First-principles data

Task: estimate the DFT (r2SCAN) result for SnGeSTe in R3m, No. 160.
Answer: volume per atom 26.9 Å3/atom

Q: What does PBEsol+D3(BJ) give for Cd2Mg2SSe3 in Cm, No. 8 (remark: doubtful: it includes the strain energy of another functional's geometry)?
A: The formation energy is -0.88 eV per atom.